F diffusion along the coincidence interface of Rh(111) with bcc Ta(110), matched at 6:5 surface cells, rotated by 19.5°, Ta strained by -0.4% and -2.4% | GGA-PBEsol (remark: the same calculation in r2SCAN missed its lab check; an idealized interface; metastable, as the host can rebuild around the defect) | F_Rh–V_Rh pair migration barrier along [1-21]: 1.51 eV